Simulation summary

Compound  Space group  System  Functional  Remark  Result
Al2MgO4 spinel  #227  Cu(Al)  DFT-HSE06  this method missed its lab check  q_max (stable charge states) 1 e; lower limit of the stable charge states -2 e
SiH2Cl2 adsorbed on Mo(110), with half a layer of O in threefold hollows (2×1)  -  coverage 0.89 per nm², reacted: split into SiH2Cl (on O) and Cl (on Mo), 1 Si-Cl bond opened  vdW-DF2  not checked against measurements; other products may be lower  adsorption energy of the reacted state relative to the gas-phase molecule (negative if exothermic) -1.38 eV
bare amorphous HfO2  -  ligand transfer O* + TiF4 → O-TiF3* + F*, which hands F to a top Hf atom (originally bonded to 5 O), 1.19 nm² cell  ωB97M-V//r²SCAN+rVV10  not checked against measurements; a higher saddle may lie on the way; a ligand has nearly transferred in the adsorbed state; one patch of a glass that a learned potential made  barrier height measured from the adsorbed state 1.03 eV
wurtzite AlN  -  (0001) film at -2% biaxial strain, uniform polarization reversal through the layered hexagonal structure  HSE06 on r²SCAN+rVV10 geometries  -  computed band gap (at the transition state) 5.12 eV
fluorite CaF2  -  Ti(Ca)  r²SCAN with HSE06 band edges  less sure for a partly filled d or f shell; a charge may not be stable; the host's gap may be too narrow; this method missed its lab check  (0/-2) charge transition level above the VBM 9.18 eV; (0/-2) charge transition level below the CBM 0.27 eV
gadolinium- and gallium-doped Pca2_1 Hf0.5Zr0.5O2 with the two dopants on 3.12% and 3.12% of the cation sites respectively and 1.56% of the O sites vacant for charge compensation  -  stress-free, one quasi-random Hf15Zr15GdGaO63 cell, single domain, axis 1 the long one and 3 along the polarization as counted from fluorite  DFT (LDA)  not checked against measurements  elastic stiffness constant C11 373 GPa; elastic stiffness constant C22 402 GPa; elastic stiffness constant C33 393 GPa; elastic stiffness constant C23 141 GPa; elastic stiffness constant C13 128 GPa; elastic stiffness constant C12 166 GPa
bare TiN(100) surface  -  reaction [C5H7O2]* + Mo(NtBu)2(NMe2)2 → NMe2* + [C5H7O2]Mo(NtBu)2(NMe2)* (Mo(NtBu)2(NMe2)2 = bis(tert-butylimido)bis(dimethylamido)molybdenum) at a full inhibitor layer of acetylacetone (enol) (bound by Hacac → C5H7O2* + ½ H2; 3.4 per nm²), 1.78 nm² cell, gas at 10 Pa  transition-state theory on rev-vdW-DF2//r²SCAN+rVV10  not checked against measurements; from a constrained structure, not a true saddle; its electronic state is in doubt; with estimated vibrations  log10 of the forward rate constant from the adsorbed state (s⁻¹) at 250 °C -43.2
the gas-phase reaction Pt(EtCp)Me3 → Pt(EtCp)Me2 + Me  -  -  r²SCAN-D4//PBE0-D3(BJ)  not checked against measurements  bond strength as the dissociation enthalpy at T = 298 K 200.6 kJ/mol